Calculated properties

Compound & Space group & Case & Method & Result \\
\hline
monoclinic BaAg$_{2}$TiF$_{8}$ & P2/m, #10 & under 2 GPa pressure & DFT (PBEsol) & min. optical phonon freq. at Γ (imag. as negative) 41.49 cm^-1; average high-frequency dielectric constant 3.142; zero-frequency electronic refractive index (directional average) 1.773 \\
tetragonal ScAsS & P4/nmm, #129 & - & PET-OMat-S (machine-learned potential) & min. optical phonon freq. at Γ (imag. as negative) 81.83 cm^-1 \\
L12 PtPd3 & Pm-3m & - & DFT (PBEsol) & min. optical phonon freq. at Γ (imag. as negative) 139.2 cm^-1 \\
hexagonal Pt$_{5}$Rh & P$\bar{6}$2m, #189 & - & hybrid DFT (HSE06) & min. optical phonon freq. at Γ (imag. as negative) -25.81 cm^-1 \\
cubic Fr$_{2}$PdH$_{6}$ & Fm$\bar{3}$m, #225 & under 1 GPa pressure & DFT (r2SCAN) & min. optical phonon freq. at Γ (imag. as negative) 48.82 cm^-1; average high-frequency dielectric constant 2.877; zero-frequency electronic refractive index (directional average) 1.696; n$_{e}$ − n$_{o}$ 0.000 \\
kesterite-type Cu$_{2}$ZnGeSe$_{4}$ & - & - & DFT (LDA) & min. optical phonon freq. at Γ (imag. as negative) 63.88 cm^-1 \\
trigonal InSiTe$_{3}$ & P$\bar{3}$1m, #162 & (0001)-plane biaxial strain: +1.6% & MACE-MPA-0+D3(BJ) (machine-learned potential) & min. optical phonon freq. at Γ (imag. as negative) 32.14 cm^-1 \\
monoclinic K$_{2}$YBiS$_{4}$ & P2/m, #10 & +1.5% uniaxial deformation along [100] & DFT (PBEsol) & min. optical phonon freq. at Γ (imag. as negative) 60.33 cm^-1 \\